Calculated properties

C40 Ge2Ta (0001) surface, 6.7 Å film; DFT-r2SCAN; WF: 4.39 eV
BiS3Sb3Te3 in No. 6; DFT-PBEsol; mean nearest-neighbour distance of S: 2.600 Å; mean nearest-neighbour distance of Te: 2.924 Å
Al6InSb7 in No. 160, point defect Hg_In, 1 in 4; PET-OMat-S (machine-learned potential); ΔE_sub: 0.59 eV
LiNbO3-type O3SnZn in No. 161; SevenNet-0 (machine-learned potential); K0: 169 GPa
VMo4 in C2/m, (100) surface, 18.9 Å film; DFT-r2SCAN; avg. NN distance rNN: 2.596 Å; height difference between the highest and lowest nuclei in the film: 17.34 Å; minimum distance between any two atoms: 2.425 Å
AlNiPt in No. 62; DFT-HSE06 (remark: doubtful: it includes the strain energy of another functional's geometry); formation energy per atom: -0.84 eV/atom
HfSn2Se6, Ta substituting for Hf in a sheet, 1 in 4; DFT-PBEsol (remark: doubtful); WF: 5.58 eV
ScPtGe in Pnma, Au substituting for Pt, 1 in 8; DFT-r2SCAN; near-Fermi-level density of states (DOS, window half-width ≈ 0.4 eV): 0.364 states/eV per atom
BaSrRhGe in R3m, neutral N interstitial, 28-atom cell, from the pure elements; r2SCAN+SOC (remark: doubtful: it includes the strain energy of another functional's geometry); energy of formation: 0.24 eV
AgAuPt3 in No. 8; DFT-PBEsol; calculated band gap Eg: 0.00 eV
Pt6Ag5 in C2/m; r2SCAN+SOC; near-Fermi-level density of states (DOS, window half-width ≈ 0.4 eV): 0.605 states/eV per atom
AgCl6Na in No. 2; DD-RSH-CAM; calculated widest band gap in the vicinity of the Fermi level: 2.413 eV; calculated HOMO-LUMO energy gap ΔEHL: 1.797 eV
GeHgSb2 in No. 122, point defect Si_Ge, 1 in 10; DFT-PBEsol; near-Fermi-level density of states (DOS, window half-width ≈ 0.4 eV): 0.137 states/eV per atom
Ba2O13Zr6 in No. 12, neutral point defect Ba_Zr (site 2 of 3), 42-atom cell, from the pure elements; mBEEF (remark: doubtful: it includes the strain energy of another functional's geometry); energy of formation: -0.57 eV
Al2Co3Si in No. 123, point defect Sn_Al, 1 in 8; DFT-PBEsol; near-Fermi-level density of states (DOS, window half-width ≈ 0.4 eV): 0.561 states/eV per atom; spin polarization near EF: 2.15 %; cell spin magnetic moment: 1.403 μ_B; largest local spin magnetic moment μ_spin: 0.243 μ_B
AsGaInSb in No. 115, point defect P_As (next to 4 Ga), 1 in 8; r2SCAN+D3(BJ)-ATM; ΔE_sub: 0.12 eV
GeSi2 in No. 164, point defect Sb_Ge (next to 4 Ge), 1 in 16; DFT-PBEsol (remark: doubtful); ΔE_sub: 0.85 eV
CrMn3Ta2 in No. 166, point defect Zn_Mn, 16.7% Zn; PBEsol+DMFT; largest long-lived d-shell local moment in the paramagnetic state: 1.019 μ_B; largest instantaneous d-shell magnetic moment: 2.242 μ_B
C5Ta2VW2 (110) surface in No. 139, 8.7 Å film; DFT-r2SCAN; WF: 3.93 eV
Ca5Pd2 in No. 2, point defect Zr_Ca (4-fold site), 1 in 20; DFT-PBEsol; ΔE_sub: 0.80 eV
AuCa2CuP2 in No. 187, neutral point defect Au_Ca, 24-atom cell, from the pure elements; rev-vdW-DF2 (remark: doubtful: it includes the strain energy of another functional's geometry); energy of formation: 3.35 eV
GaSiO3 in P-31m; MACE-MPA-0 (machine-learned potential); K0: 120 GPa
CuIr2La2 in No. 12, neutral point defect V_Cu, 30-atom cell; DFT-HSE06; near-Fermi-level density of states (DOS, window half-width ≈ 0.4 eV): 0.450 states/eV per atom
CoFePt (100) surface in No. 44, 5.3 Å film; DFT-r2SCAN; near-Fermi-level density of states (DOS, window half-width ≈ 0.2 eV): 0.759 states/eV per atom; spin polarization near EF: -60.83 %; largest local spin magnetic moment μ_spin: 3.228 μ_B